Computed values

[a mean-field microkinetic model on RPBE//rev-vdW-DF2 (worse than guessing on published processes)] thermal ALD of NiAl on Al-terminated NiAl(100) from NiCp(NO), then AlH3(N(CH3)3), doses: 10 Pa for 2 s then 100 Pa for 10 s, with 5 s purges (remark: this model missed its lab check; growth from the precursor alone may be false; the precursor already loosens a ligand as it lands; the model has no sink for the precursor's carbon, so any that stays limits growth; saturation is unsure, as dense layers rebuild the surface; the cycles deposit an excess of the co-reactant's metal, with solid Al2O3 favoured; the co-reactant alone keeps depositing its own metal): net Al gain per ALD cycle at a substrate temperature of 300 °C = 1e+06 atoms/nm², net Ni gain per ALD cycle at a substrate temperature of 300 °C = 0.0099 atoms/nm², net Al gain per ALD cycle at a substrate temperature of 400 °C = 3.7e+06 atoms/nm², net Ni gain per ALD cycle at a substrate temperature of 400 °C = 0.045 atoms/nm²
[a mean-field microkinetic model on optB88-vdW//rev-vdW-DF2 (worse than guessing on published processes)] thermal ALD of CuAl on Al/Cu-terminated η2-CuAl(001) (axes b < c < a) from Cu(P(CH3)3)Cp, then Al(CH3)3, then H2, doses: 10 Pa for 2 s then 100 Pa for 10 s then 100 Pa for 10 s, with 5 s purges (remark: this model missed its lab check; the precursor already loosens a ligand as it lands; the model has no sink for the precursor's carbon, so any that stays limits growth; saturation is unsure, as dense layers rebuild the surface; growth, with solid C favoured; the amount may depend on the film's assumed reach; the co-reactant alone keeps depositing its own metal): net Al gain per ALD cycle at a substrate temperature of 400 °C = 9.5 atoms/nm², net Cu gain per ALD cycle at a substrate temperature of 400 °C = 11 atoms/nm²
[a mean-field microkinetic model on r2SCAN+rVV10//rev-vdW-DF2 (worse than guessing on published processes)] thermal ALD of ZrAl3 on Al-terminated D023-ZrAl3(110) from ZrCl4, then Al(CH3)3, doses: 10 Pa for 2 s then 100 Pa for 10 s, with 5 s purges (remark: this model missed its lab check; saturation is unsure, as dense layers rebuild the surface; no growth of ZrAl3, with solid C favoured; that may be false, as this functional puts deposition too far uphill; the co-reactant alone keeps depositing its own metal): net Al gain per ALD cycle at a substrate temperature of 300 °C = 0.77 atoms/nm², net Zr gain per ALD cycle at a substrate temperature of 300 °C = 0.00 atoms/nm²
[a mean-field microkinetic model on optB88-vdW//rev-vdW-DF2 (worse than guessing on published processes)] thermal ALD of CuAl2 on Al/Cu-terminated θ-CuAl2(101) from Cu(hfac)(cod), then AlCl3, then H2, doses: 10 Pa for 2 s then 100 Pa for 10 s then 100 Pa for 10 s, with 5 s purges, cod: 1,5-cyclooctadiene, hfac: hexafluoroacetylacetonate (remark: this model missed its lab check; the precursor already loosens a ligand as it lands; the model has no sink for the precursor's carbon, so any that stays limits growth; saturation is unsure, as dense layers rebuild the surface; no growth of CuAl2, with solid AlF3 favoured; that may be false, as this functional puts deposition too far uphill): net Al gain per ALD cycle at a substrate temperature of 100 °C = 0.00 atoms/nm², net Cu gain per ALD cycle at a substrate temperature of 100 °C = 0.00 atoms/nm²
[a mean-field microkinetic model on rev-vdW-DF2 (worse than guessing on published processes)] thermal ALD of Ni2Al3 on Al-terminated Ni2Al3(10-11) from Ni(tmeda)Cl2, then AlCl3, then H2, doses: 10 Pa for 2 s then 100 Pa for 10 s then 100 Pa for 10 s, with 5 s purges, tmeda: tetramethylethylenediamine (remark: this model missed its lab check; the precursor already loosens a ligand as it lands; the model has no sink for the precursor's carbon, so any that stays limits growth; no growth of Ni2Al3; that may be false, as this functional puts deposition too far uphill; not yet steady): net Al gain per ALD cycle at a substrate temperature of 200 °C = 0.00 atoms/nm², net Ni gain per ALD cycle at a substrate temperature of 200 °C = 0.00 atoms/nm²
[a mean-field microkinetic model on rev-vdW-DF2 (worse than guessing on published processes)] thermal ALD of RuAl on Al/Ru-terminated RuAl(110) from RuH2(PF3)4, then AlH3(N(CH3)3), doses: 10 Pa for 2 s then 100 Pa for 10 s, with 5 s purges (remark: this model missed its lab check; growth from the precursor alone may be false; the cycles deposit an excess of the co-reactant's metal, with solid AlP favoured; the co-reactant alone keeps depositing its own metal; the precursor alone deposits more if its residues can form a compound; not yet steady): net Al gain per ALD cycle at a substrate temperature of 200 °C = 11 atoms/nm², net Ru gain per ALD cycle at a substrate temperature of 200 °C = 0.042 atoms/nm², net Al gain per ALD cycle at a substrate temperature of 300 °C = 1.2e+07 atoms/nm², net Ru gain per ALD cycle at a substrate temperature of 300 °C = 0.090 atoms/nm², net Al gain per ALD cycle at a substrate temperature of 400 °C = 1.1e+07 atoms/nm², net Ru gain per ALD cycle at a substrate temperature of 400 °C = 0.099 atoms/nm²